Simulation summary

Q: What does DFT (r2SCAN) give for a Ga atom (with a share of the trapped electrons; neighbours O at 1.84, 1.86 and 1.95 Å; nearest metal Ga at 2.41 Å; 2.73 Å from the defect) at interstitial H (charge -1; as a hydroxyl; nearest metals Ga at 2.3 Å, Zn at 2.6 Å, Zn at 2.7 Å, Ga at 2.7 Å and Ga at 3.4 Å) in amorphous Ga-Zn-O with Ga:Zn = 1:5 (remark: such values missed their lab check; a learned potential made the glass; metals trap two of the electrons, and in HSE06 such forms are almost never as stable as charge +1; the sign means little, as η is near 1)?
A: The gallium-71 quadrupolar coupling C_Q is -23.1 MHz and the asymmetry parameter of the nuclear quadrupole interaction is 0.90.

Task: estimate the HSE06 ΔSCF on r²SCAN geometries result for a Ga atom (neighbours O at 1.83, 1.93 and 1.93 Å; H at 1.59 Å; nearest metal Zn at 2.80 Å; 1.59 Å from the defect) at an O vacancy holding one H (charge -1; as H on metal; the missing O was bonded to 2 In and 1 Ga; nearest metals Ga at 2.0 Å, In at 2.4 Å, In at 2.4 Å, Zn at 3.1 Å and Ga at 3.1 Å) in amorphous In-Ga-Zn oxide (In:Ga:Zn = 2:1:3) (remark: not checked against measurements; a learned potential made the glass; it may ionize in a larger cell; metals trap two of the electrons, and in HSE06 such forms are almost never as stable as charge +1; includes a lasting rearrangement of the glass; without the cell's charged background, about 0.2 eV higher per unit of positive charge).
Answer: ΔE$_{B}$(Ga 2p) with respect to the pristine-film Ga average -0.25 eV

Q: What does rev-vdW-DF2 give for the reaction RuF* → Ru* + F* on Ru/Si-terminated CsCl-type RuSi(110) precovered with 4.1 F per nm² (0.97 nm² cell) (remark: the surface itself rearranges)?
A: The TS Ru···F distance (bond cleavage) is 2.01 Å, the abs(ν$_{imag}$) at the TS, rigid slab is 121 cm^-1, the net charge on the adsorbate at the saddle point (Bader partitioning) is -0.82 e and the E$_{ZPE}$(TS) − E$_{ZPE}$(IS) is -0.01 eV.

Task: estimate the r²SCAN with HSE06 band edges result for S on Ge's site in zinc-blende GeSi (F-43m) (in the growth that favours it most, with chemical potentials relative to the elements of -1.14 eV for S and 0 eV for Ge) (remark: not checked against measurements).
Answer: defect formation energy of the -1 charge state for E$_{F}$ at the valence band edge 4.20 eV and defect formation energy of the -2 charge state for E$_{F}$ at the valence band edge 5.63 eV

Q: What does optB86b-vdW give for a parallel bilayer of WSi$_{2}$N$_{4}$ sliding from AbBcBbA BcCaCcB to AbBcBbA CaAbAaC stacking (under a vertical pressure of 8 GPa, sites lettered from the bottom, anions in capitals) (remark: not checked against measurements; this method probably binds layers somewhat too strongly)?
A: The interlayer slip barrier is 39.08 meV per unit cell and the areal sliding energy barrier is 5.334 meV/Å^2.

Q: What does DD-r²SCAN give for a nitrogen dopant on an oxygen site (NO) in cuprite Cu$_{2}$O (net spin 1 μB at charge 0 and 0 μB at charge -1) (remark: such values missed their lab check)?
A: The vertical optical emission energy, conduction band to defect, charge 0 before capture is 1.33 eV, the Franck-Condon photoionization energy for electron release from charge -1 is 1.48 eV, the vertical transition energy for radiative hole capture, initial charge state -1 is 0.66 eV and the E$_{opt}$ (vertical), hole photoionization to the valence band from charge 0 is 0.81 eV.

Q: What does DFT-LDA give for substoichiometric polar Pca2_1 Hf$_{0.5}$Zr$_{0.5}$O$_{2}$ with uncompensated oxygen vacancies occupying 1.56% of the O sublattice ((111) film at 0% biaxial strain, one quasi-random Hf16Zr16O63 cell, uniform polarization reversal with oxygen crossing the cation planes, through Pbcm) (remark: the same calculation in r2SCAN+rVV10 missed its lab check; real films switch at far lower fields)?
A: The intrinsic coercive field from the maximum slope of the switching path, forward is 16.0 MV/cm and the homogeneous-switching coercive field from the path's steepest slope, backward is 16.3 MV/cm.

Q: What does ωB97M-V//r²SCAN+rVV10 give for acetylacetone (enol) adsorbed on bare 4H-SiC(11-20) (coverage 0.93 per nm², intact) (remark: the same calculation in r2SCAN+rVV10 missed its lab check; at best metastable, as a reacted form is lower in r2SCAN+rVV10)?
A: The adsorption energy, defined as E(adsorbate/surface) − E(surface) − E(free adsorbate) is -4.16 eV.